Simulation summary

Q: What does r2SCAN+rVV10 give for SrIrH7 in P21212?
A: The scattering efficiency of the strongest Raman line between 1500 and 3000 cm⁻¹ is 1453.3 10⁻⁹ per cm and steradian.